With DD-PBE0 on HSE06 geometries, we obtain for Zn on Si's site in 4H-SiC (P63mc) (4H polytype, charge 0, spin 1, on the hexagonal site of Si, about Cs symmetry, nucleus: C with 3 Si at 1.84 to 1.87 Å and 1 Zn at 2.08 Å, 3.36 Å from the atom with the most spin, mean of 2 alike) an isotropic ¹³C hyperfine coupling a of 16.4 MHz, an axial ¹³C hyperfine coupling b (A∥ = a + 2b) of 16.1 MHz and a net spin on the atom (in its Voronoi cell) of 0.352 electrons.